Ta₂Se₅ (Pm) by r²SCAN+rVV10 => largest local moment 0.41 μ_B, saturation magnetization 0.00 T, absolute spin polarisation at the Fermi level 15 %, magnetic energy difference ΔE = E_other − E_FM (lowest-energy other order) -27 meV per magnetic atom